DFT results

Ge<sub>3</sub>Si<sub>4</sub>C<sub>3</sub> in Cm, +1.5% (100) biaxial strain by DFT-r2SCAN → maximum first-shell bond length around carbon 2.084 Å, perpendicular strain ε<sub>⊥</sub> along the (100) normal -0.950 %
ordered Hf<sub>0.5</sub>Ti<sub>1.5</sub>CN in Pmmm, -0.5% (001) biaxial strain by DFT-r2SCAN → maximum first-shell bond length around carbon 2.232 Å, perpendicular strain ε<sub>⊥</sub> along the (001) normal 0.276 %